Within OFR2, PuPd2Si2 [I4/mmm] (remark: not the ground state) is found to have a magnetic moment of 1.01 Bohr magnetons per atom.

Within r2SCAN, a neutral Mg vacancy (VMg) in CaMgRh₂Ge₂ [C2/m, #12] (24 atoms per supercell, pure elements as reference) is found to have an E_f of 1.52 eV.

In the lab, CoPd (phase not stated) shows an ordered moment of 2 μB (for Co, neutron diffraction). Within TPSS, CoPd [P6̄m2, #187] is found to have an electronic density of states near the Fermi level (within about 0.4 eV) of 1.088 states/eV per atom, a degree of spin polarisation around EF of -72.74 % and a largest on-site spin moment of 1.932 μ_B.

Within HSE06, YZnNiGe2 [I-4m2] is found to have an electronic density of states near the Fermi level (within about 0.2 eV) of 0.180 states/eV per atom.

Ge₂Te₂S(100) surface [Cmc2₁, #36] (7.7 Å slab) was studied in PBEsol, where its electronic density of states near the Fermi level (within about 0.2 eV) equals 0.420 states/eV per atom.

A neutral Te-on-Mo antisite defect (Te_Mo) (site 2 of 2) in WMo₂VTe₈ [P1, #1] (24 atoms per supercell, pure elements as reference) was studied in rVV10 (remark: doubtful: it relaxed to a cell whose proportions differ from the given one's by over 8%), where its E_f equals 2.37 eV.

L12 CrCo₃ was studied in PBEsol (remark: doubtful), where its bulk elastic modulus equals 196 GPa.

Zr₅Ru(100) surface [C2/m, #12] (5.1 Å slab) was studied in optB88-vdW, where its work function Φ equals 3.00 eV.

HfTaV₂Ge₂ [Cmcm, #63] was studied in r2SCAN, where its electronic density of states near the Fermi level (within about 0.4 eV) equals 0.425 states/eV per atom.

Within LDA, TiNi₅Cu₂(100) surface [I4/mmm, #139] (9.0 Å slab) is found to have an electronic density of states near the Fermi level (within about 0.2 eV) of 0.809 states/eV per atom.

Neutral interstitial H (Hᵢ) in MgZrSi₂O₇ [C2, #5] (supercell size: 33 atoms) was studied in LDA, where its net spin magnetisation per cell equals 0.998 μ_B and its largest on-site spin moment equals 0.625 μ_B.

A neutral Ca interstitial in CaAu6Ge2 [P4/mmm] (36-atom cell, from the pure elements) was studied in SevenNet-l3i5 (machine-learned potential), where its E_f equals -0.84 eV.

When CoPd3 (phase not stated) is measured, the saturation moment per atom is 0.84 μB. Within WC, CoPd₃ [I4/mmm, #139] is found to have a magnetic moment of 0.73 Bohr magnetons per atom.

Ti₃Mo₂Co [P4/mmm, #123] was studied in PBEsol, where its magnetic moment equals 0.03 Bohr magnetons per atom.

KMgSbBr₆ [P312, #149] was studied in r2SCAN, where its bulk elastic modulus equals 15 GPa.

Within PBEsol, YMn₆Ge₆ [P6/mmm, #191] is found to have a magnetic moment of 0.87 Bohr magnetons per atom.

Zr₆N₆Te₂S [P3̄1m, #162] was studied in mBEEF (remark: doubtful: it includes the strain energy of another functional's geometry), where its mixing enthalpy with respect to P3̄m1 Zr₂N₂Te and P3̄m1 Zr₂N₂S equals 39.07 meV per atom.

Within PBEsol, Ba₂HfS₂Se₂(100) surface [I4/mmm, #139] (7.4 Å slab) is found to have an E_surf of 0.60 J/m^2.

Within LDA, BeAg₂I₄(101) surface [I4̄2m, #121] (16.7 Å slab) is found to have a calculated minimum direct band gap of 2.429 eV.

Within mBEEF, Ge substituting for Si in Co3Si [P63/mmc] (1 in 6) is found to have an electronic density of states near the Fermi level (within about 0.4 eV) of 0.888 states/eV per atom.

The (10-10) surface of TiCu2 [P63/mmc] (12.5 Å film) was studied in EAM (force field), where its E_surf equals 1.64 J/m^2.

Sc substituting for Y in LaY2Ni4Zn2 [C2/m] (1 in 8) was studied in AM05, where its electronic density of states near the Fermi level (within about 0.4 eV) equals 0.709 states/eV per atom.

Nb₄NiInC₂(112̄0) surface [P6̄m2, #187] (7.8 Å slab) was studied in SG4, where its work function Φ equals 3.51 eV.

HfZrC [P3m1] was studied in vdW-DF2, where its electronic density of states near the Fermi level (within about 0.4 eV) equals 0.802 states/eV per atom.

Within r2SCAN, Ca₃Sc₂HfAs₆(010) surface [C2/m, #12] (17.7 Å slab) is found to have a nearest-neighbor distance averaged over all atoms of 2.721 Å, a film thickness (nucleus to nucleus) of 16.57 Å and a minimum atomic pair distance r_min of 2.569 Å.

Within PBEsol, S substituting for Ga (3-fold site) in FeGa3 [P42/mnm] (1 in 24) is found to have a substitution energy of 0.42 eV.

The (100) surface of Cu5GaAl2 [I4/mmm] (10.5 Å film) was studied in N12, where its electronic density of states near the Fermi level (within about 0.2 eV) equals 0.280 states/eV per atom.

Within HSE06, Na₂PdH₄(101) surface [I4/mmm, #139] (12.3 Å slab) is found to have an E_surf of 0.18 J/m^2.

RbNiInCl₆(112̄0) surface [P312, #149] (12.7 Å slab) was studied in r2SCAN, where its CBM depth below vacuum equals 4.96 eV.

Within r²SCAN+rVV10+SOC, the (110) surface of BaCd2 [Imma] (6.6 Å film) is found to have an E_surf of 0.78 J/m^2.

MgCu₅(100) surface [C2/m, #12] (11.6 Å slab) was studied in WC (remark: doubtful: it includes the strain energy of another functional's geometry), where its E_surf equals 2.13 J/m^2.

Within HSE06, CsAuTeSe₂(001) surface [C2/c, #15] (7.3 Å slab) is found to have an E_surf of 0.06 J/m^2.